First-principles data

| Compound | Symmetry | Case | Theory | Remark | Result |
|---|---|---|---|---|---|
| c-Si | - | pair made of substitutional In and substitutional Se (In_Si–Se_Si), minimum-energy configuration at every charge state | r2SCAN meta-GGA | - | charge-state transition level (+1/0) referenced to the VBM 0.60 eV; d(ET − EV)/dp, +1/0 level -5 meV/GPa; pressure dependence of the (+1/0) level depth below EC, d(EC − ET)/dP -12 meV/GPa |
| wurtzite ZnO | P63mc | N on O's site next to Na on Zn's site, in its lowest form at each charge | HSE06 hybrid DFT | its two charges lie on unlike sites or axes; not checked against measurements | charge-state transition level (+2/-1) referenced to the VBM 1.09 eV; d(ET − EV)/dp, +2/-1 level -40 meV/GPa; pressure dependence of the (+2/-1) level depth below EC, d(EC − ET)/dP 56 meV/GPa |
| α-quartz SiO2 | P3221 | pair made of Al on the Si site and Zr on the Si site (Al_Si–Zr_Si), total magnetic moment 2 μB for q = +1 and 1 μB for q = 0, metastable configuration at q = 0 | HSE06 hybrid DFT | it has rearranged away from the named sites; the same atoms are lower as another defect | charge-state transition level (+1/0) referenced to the VBM 0.28 eV; charge-state transition level (+1/0) under the CBM 7.54 eV |
| zinc-blende GaP | F-43m | I on the P site (I_P) | HSE06 hybrid DFT | a charge may not be stable | charge-state transition level (+2/+1) referenced to the VBM 1.75 eV; charge-state transition level (+2/+1) under the CBM 0.51 eV; charge-state transition level (+1/0) referenced to the VBM 1.80 eV; charge-state transition level (+1/0) under the CBM 0.46 eV |
| InAlP2 | P-4m2 | interstitial C | HSE06 hybrid DFT | a lower state may be missing; a charge may not be stable; this method missed its lab check | charge-state transition level (+2/+1) referenced to the VBM 0.12 eV; charge-state transition level (+2/+1) under the CBM 2.14 eV |
| zinc-blende InSb | F-43m | Au interstitial (Au_i) | DD-RSH-CAM + a hydrogenic model with r²SCAN's band mass | an unsure finite-size correction; a lower state may be missing; spin-orbit coupling matters here, and is left out; less sure for a partly filled d or f shell; this method missed its lab check | charge-state transition level (+1/0) referenced to the VBM 0.44 eV; charge-state transition level (+1/0) under the CBM 0.00 eV |
| beta-Si3N4 | P63/m | pair made of Al on the Si site and Al on the Si site (Al_Si–Al_Si), minimum-energy configuration at every charge state | HSE06 hybrid DFT | the pair may not be bound; its two charges lie on unlike sites or axes; not checked against measurements | charge-state transition level (-1/-2) referenced to the VBM 1.59 eV; d(ET − EV)/dp, -1/-2 level 0 meV/GPa; pressure dependence of the (-1/-2) level depth below EC, d(EC − ET)/dP 13 meV/GPa |
| monoclinic HfO2 | P21/c | pair made of N on the O site and Ta on the Hf site (N_O–Ta_Hf), 3-fold Hf-coordinated O site, mean distance 2.08 Å, total magnetic moment 1 μB for q = +3 and 0 μB for q = +2, metastable configuration for q = +2 | DD-r²SCAN | one charge is never the lowest (negative U); the pair isn't bound at some charges | charge-state transition level (+3/+2) referenced to the VBM 2.28 eV; charge-state transition level (+3/+2) under the CBM 4.30 eV |
| wurtzite AlN | P63mc | B on Al's site next to interstitial H, net spin 0 μB at charge +1 and 1 μB at charge 0 | r2SCAN meta-GGA | one charge is never the lowest (negative U); this method missed its lab check | charge-state transition level (+1/0) referenced to the VBM 3.72 eV; charge-state transition level (+1/0) under the CBM 1.19 eV |
| ordered Hf0.5Zr0.5O2 | P-1 | Ti interstitial (Ti_i), alloy with an ordered atomic arrangement | r²SCAN with HSE06 band edges | a lower state may be missing; less sure for a partly filled d or f shell; a charge may not be stable; the host's gap may be too narrow | charge-state transition level (+1/0) referenced to the VBM 4.58 eV; charge-state transition level (+1/0) under the CBM 0.79 eV; charge-state transition level (0/-1) referenced to the VBM 4.70 eV; charge-state transition level (0/-1) under the CBM 0.68 eV |
| bixbyite In2O3 | Ia-3 | pair made of F on the O site and Zn on the In site (F_O–Zn_In), minimum-energy configuration at every charge state | r2SCAN meta-GGA | not checked against measurements | charge-state transition level (+1/0) referenced to the VBM 0.21 eV; d(ET − EV)/dp, +1/0 level 4 meV/GPa; pressure dependence of the (+1/0) level depth below EC, d(EC − ET)/dP 30 meV/GPa |
| 4H-SiC | P63mc | vacancy of Si next to interstitial O, on the hexagonal site of Si, net spin 0 μB at charge 0 and 1 μB at charge -1 | DD-r²SCAN | the same atoms are lower as another defect; the spin is unsure; may be a broken-symmetry spin state | charge-state transition level (0/-1) referenced to the VBM 2.22 eV; charge-state transition level (0/-1) under the CBM 1.28 eV |
| rutile SnO2 | P42/mnm | Cr on Sn's site, net spin 2 μB at charge 0 and 3 μB at charge -1 | HISS | this method missed its lab check | charge-state transition level (0/-1) referenced to the VBM 1.76 eV; charge-state transition level (0/-1) under the CBM 2.29 eV |
| wurtzite GaN | P63mc | pair made of As on the N site and B on the Ga site (As_N–B_Ga), spin state with total moment 1 μB for defect charge +1 and 0 μB for defect charge 0 | HSE06 hybrid DFT | - | charge-state transition level (+1/0) referenced to the VBM 0.64 eV; charge-state transition level (+1/0) under the CBM 2.58 eV |
| tetragonal ordered Ga0.5Al0.5Sb | P-4m2 | Hf on the Ga site (Hf_Ga), alloy with an ordered atomic arrangement | DD-RSH-CAM | spin-orbit coupling matters here, and is left out; less sure for a partly filled d or f shell; this method missed its lab check | charge-state transition level (+1/0) referenced to the VBM 0.80 eV; charge-state transition level (+1/0) under the CBM 0.36 eV |
| Ge4SeS3 | P-1 | Gd on Ge's site, an ordered alloy, on the 2i site with 3 S neighbours at a mean 2.44 Å | r²SCAN+rVV10 with HSE06 band edges + a hydrogenic model with r²SCAN's band mass | this method missed its lab check; 4f levels left out | charge-state transition level (+1/0) referenced to the VBM 1.59 eV; charge-state transition level (+1/0) under the CBM 0.03 eV |
| ZrSiO4 | I41/amd | Cu on Zr's site | DD-RSH-CAM | less sure for a partly filled d or f shell; this method missed its lab check | charge-state transition level (+1/-2) referenced to the VBM 2.01 eV; charge-state transition level (+1/-2) under the CBM 5.99 eV; charge-state transition level (-2/-3) referenced to the VBM 6.80 eV; charge-state transition level (-2/-3) under the CBM 1.20 eV |
| cubic ordered ZnSe0.25S0.75 | P-43m | Ba on the Zn site (Ba_Zn), alloy with an ordered atomic arrangement | r²SCAN with HSE06 band edges + a polaron self-interaction correction | the host's gap may be too narrow | charge-state transition level (+1/0) referenced to the VBM 0.14 eV; charge-state transition level (+1/0) under the CBM 2.89 eV |
| Ga3AlP4 | P-43m | Pt on Ga's site, an ordered alloy | G₀W₀@r²SCAN + r²SCAN relaxation energies | spin-orbit coupling matters here, and is left out; less sure for a partly filled d or f shell; a charge may not be stable; not converged with the cell's size; not checked against measurements | charge-state transition level (-2/-3) referenced to the VBM 2.41 eV |
| cubic ordered Mg0.75Cd0.25Te | P-43m | Li on the Cd site (Li_Cd), alloy with an ordered atomic arrangement | HSE06 hybrid DFT | spin-orbit coupling matters here, and is left out; a lower state may be missing; the host's gap may be too narrow; not checked against measurements | charge-state transition level (+1/-1) referenced to the VBM 0.27 eV; charge-state transition level (+1/-1) under the CBM 2.48 eV |
| interstitial Co in amorphous Ta3N5 | - | average of the lowest-energy sites of the cells | HSE06 on r²SCAN geometries | not checked against measurements; a learned potential made the glass | charge-state transition level (+3/+2) referenced to the VBM 0.57 eV; charge-state transition level (+2/+1) referenced to the VBM 1.90 eV |
| cristobalite-like GeSe2 | I-42d | Rh on the Ge site (Rh_Ge) | HSE06 hybrid DFT | less sure for a partly filled d or f shell; the host's gap may be too narrow | charge-state transition level (+1/0) referenced to the VBM 0.40 eV; charge-state transition level (+1/0) under the CBM 2.05 eV; charge-state transition level (0/-1) referenced to the VBM 0.99 eV; charge-state transition level (0/-1) under the CBM 1.46 eV; charge-state transition level (-1/-3) referenced to the VBM 2.01 eV; charge-state transition level (-1/-3) under the CBM 0.44 eV |
| wurtzite CdS | P63mc | Bi on Cd's site | DD-RSH-CAM | spin-orbit coupling matters here, and is left out | charge-state transition level (+1/0) referenced to the VBM 2.69 eV; charge-state transition level (+1/0) under the CBM 0.12 eV |
| zinc-blende ZnSe | - | pair made of Li on the Zn site and N on the Se site (Li_Zn–N_Se), minimum-energy configuration at every charge state | DD-r²SCAN | the pair may not be bound; not checked against measurements | charge-state transition level (-1/-2) referenced to the VBM 1.23 eV; d(ET − EV)/dp, -1/-2 level -30 meV/GPa; pressure dependence of the (-1/-2) level depth below EC, d(EC − ET)/dP 100 meV/GPa |
| CuAu-I ordered InGaAs2 | P-4m2 | S on As's site next to a vacancy of In, an ordered alloy, in its lowest form at each charge | r2SCAN meta-GGA | the spin is unsure; one charge would lose its carrier to a band; not checked against measurements | charge-state transition level (0/-1) referenced to the VBM 0.00 eV; d(ET − EV)/dp, 0/-1 level -26 meV/GPa; pressure dependence of the (0/-1) level depth below EC, d(EC − ET)/dP 122 meV/GPa |
| cubic AlSb | F-43m | Cd on the Al site (Cd_Al) | DD-RSH-CAM | spin-orbit coupling matters here, and is left out; may be too deep; not converged with the cell's size; this method missed its lab check | charge-state transition level (0/-1) referenced to the VBM 0.35 eV; charge-state transition level (0/-1) under the CBM 1.44 eV |
| B1 PbSe | - | Au on the Pb site (Au_Pb) | r²SCAN+rVV10 with HSE06 band edges + a hydrogenic model with r²SCAN's band mass | spin-orbit coupling matters here, and is left out; less sure for a partly filled d or f shell; this method missed its lab check | charge-state transition level (0/-1) referenced to the VBM 0.00 eV; charge-state transition level (0/-1) under the CBM 0.72 eV |
| cubic ordered Mg0.25Zn0.75Se | P-43m | Al interstitial (Al_i), alloy with an ordered atomic arrangement | G₀W₀@r²SCAN + r²SCAN relaxation energies | a lower state may be missing; the guest may have taken a host atom's site; an unsure finite-size correction; the host's gap may be too narrow; not converged with the cell's size; not checked against measurements | charge-state transition level (+3/+1) referenced to the VBM 1.70 eV |
| cubic ordered Ga0.25Al0.75P | P-43m | Ir on the Al site (Ir_Al), alloy with an ordered atomic arrangement | G₀W₀@r²SCAN + r²SCAN relaxation energies | spin-orbit coupling matters here, and is left out; less sure for a partly filled d or f shell; not converged with the cell's size; not checked against measurements | charge-state transition level (+2/+1) referenced to the VBM 0.47 eV |
| rhombohedral LaAlO3 | R-3c | Nb on Al's site | HSE06 hybrid DFT | less sure for a partly filled d or f shell; r2SCAN misplaces the host's 4f levels; the host's gap may be too narrow | charge-state transition level (+2/+1) referenced to the VBM 3.94 eV; charge-state transition level (+2/+1) under the CBM 1.54 eV; charge-state transition level (+1/0) referenced to the VBM 4.49 eV; charge-state transition level (+1/0) under the CBM 0.99 eV; charge-state transition level (0/-1) referenced to the VBM 5.05 eV; charge-state transition level (0/-1) under the CBM 0.43 eV |
| orthorhombic ordered Mg0.5Zn0.5O | Pmc21 | Au on the Zn site (Au_Zn), alloy with an ordered atomic arrangement | DD-RSH-CAM | spin-orbit coupling matters here, and is left out; less sure for a partly filled d or f shell; a charge may not be stable; the host's gap may be too wide; this method missed its lab check | charge-state transition level (+3/+2) referenced to the VBM 0.05 eV; charge-state transition level (+3/+2) under the CBM 5.68 eV |
| rutile GeO2 | P42/mnm | Pd on the Ge site (Pd_Ge), spin state with total moment 0 μB for defect charge 0 and 1 μB for defect charge -1 | DD-r²SCAN | - | charge-state transition level (0/-1) referenced to the VBM 3.29 eV; charge-state transition level (0/-1) under the CBM 1.71 eV |